TASK run on interstitial hydrogen near the interface between amorphous HfO2 and the underlying amorphous InGaZn4O7, within amorphous InGaZn4O7, 1.6 Å off interface 2, attached to 1 O in charge state q = +1, to 1 Hf and 2 Zn in charge state q = -1 (remark: one site in one model; one charge is only metastable; its depth differs with its charge; the same calculation in HSE06 missed its lab check) finished: transition level above valence band of amorphous InGaZn4O7 (+1/-1) = 2.96 eV
DFT-HSE06 run on interstitial oxygen near the interface between amorphous Al2O3 and the underlying amorphous InGaZn4O7, 7.0 Å into the amorphous InGaZn4O7 from interface 2, bonded to 1 In + 3 Zn at charge +2, bonded to 1 Ga + 2 In + 1 Zn at charge -2 (remark: one site in one model; a metastable level; the glass itself may hold the carrier; the defect moves or rebonds away from this site; not converged with the cell's size; this method missed its lab check) finished: transition level above valence band of amorphous InGaZn4O7 (-1/-2) = 0.91 eV, transition level below conduction band of amorphous InGaZn4O7 (-1/-2) = 1.56 eV, transition level above valence band of amorphous Al2O3 (-1/-2) = 1.21 eV, transition level below conduction band of amorphous Al2O3 (-1/-2) = 4.23 eV